Computed values

1. NdOsSi3 (I4mm): DFT (r2SCAN) average interband ε₂ between 800 and 2500 nm 23
2. Sr-Mg-Au compound Sr₂Mg₃Au₆ (No. 167): DFT (r2SCAN) average interband ε₂ between 800 and 2500 nm 36
3. HfRuIr2 (P4/mmm): DFT (r2SCAN) average interband ε₂ between 800 and 2500 nm 42
4. Zr-Rh-Zn-In compound ZrRh₄Zn₂In (No. 123): DFT (r2SCAN) average interband ε₂ between 800 and 2500 nm 25
5. Hf-Cu compound Hf₅Cu₃ (No. 123): DFT (r2SCAN) average interband ε₂ between 800 and 2500 nm 39
6. Co3Ni (P-6m2): DFT (r2SCAN) average interband ε₂ between 800 and 2500 nm 32
7. HfV6P4 (P-6m2): DFT (r2SCAN) average interband ε₂ between 800 and 2500 nm 44
8. Pd-Pt-Bi compound Pd₆PtBi₂ (No. 12): DFT (r2SCAN) average interband ε₂ between 800 and 2500 nm 47
9. Ti3Ru5P4 (Pm): DFT (r2SCAN) average interband ε₂ between 800 and 2500 nm 34
10. Ta-Nb-Ga compound TaNb₁₄Ga (No. 123): DFT (r2SCAN) average interband ε₂ between 800 and 2500 nm 54
11. La-Mg-Ag-Au compound LaMg₂AgAu₄ (No. 166): DFT (r2SCAN) average interband ε₂ between 800 and 2500 nm 39
12. Ni-Pd-Al compound NiPdAl₂ (No. 123): DFT (r2SCAN) average interband ε₂ between 800 and 2500 nm 2.0
13. Ta₅AlGe₂ (tantalum aluminum germanide) (No. 140): DFT (r2SCAN) average interband ε₂ between 800 and 2500 nm 42
14. MoOs3 (P63/mmc): DFT (r2SCAN) average interband ε₂ between 800 and 2500 nm 42
15. Ti-Ru-Rh compound Ti₃Ru₂Rh (No. 123): DFT (r2SCAN) average interband ε₂ between 800 and 2500 nm 28
16. HfZr₂NiAg₂Al₃ (No. 38): DFT (r2SCAN) average interband ε₂ between 800 and 2500 nm 43
17. La-Rh-Sn compound La₂RhSn₄ (No. 38): DFT (r2SCAN) average interband ε₂ between 800 and 2500 nm 25
18. Pd-In-Bi compound Pd₁₅InBi₄ (No. 123): DFT (r2SCAN) average interband ε₂ between 800 and 2500 nm 33
19. Ba₂Zn₃Si₄ (barium zinc silicide) (No. 12): DFT (r2SCAN) average interband ε₂ between 800 and 2500 nm 24
20. AuSb2As (R-3m): DFT (r2SCAN) average interband ε₂ between 800 and 2500 nm 72
21. CaZnSi₂ (calcium zinc silicide) (No. 63): DFT (r2SCAN) average interband ε₂ between 800 and 2500 nm 22
22. La2Au4InSi3 (P-4m2): DFT (r2SCAN) average interband ε₂ between 800 and 2500 nm 22
23. MgRh2Sb (I4/mmm): DFT (r2SCAN) average interband ε₂ between 800 and 2500 nm 18
24. Y₃Cu₂Si₃ (yttrium copper silicide) (No. 63): DFT (r2SCAN) average interband ε₂ between 800 and 2500 nm 26